Computed values

(10-10) NaSrP surface (P-62m, hexagonal), 13.3 Å film
functional: DFT (PBE)
mean distance to the nearest neighbour: 2.954 Å
distance between the film's outermost nuclei: 12.02 Å
shortest distance between two atoms: 2.825 Å

(11-20) Cd2HgSeTe2 surface (P3m1, trigonal), 9.0 Å film
functional: DFT (PBEsol)
electron affinity: 4.32 eV

(110) zincblende CuBr surface, 3.9 Å film
functional: DFT (PBEsol)
surface energy: 0.13 J/m2

(0001) alpha-quartz SiO2 surface, 9.1 Å film
functional: DFT (PBE)
remark: doubtful: it includes the strain energy of another functional's geometry
surface energy: 2.19 J/m2
experiment: SiO2 (quartz, P3121): mean surface energy = 0.78 J/m² (powder)